DFT-PBE predicts that NaAlTe2 (I4/mcm) has a cell volume per atom of 29.7 Å³ per atom.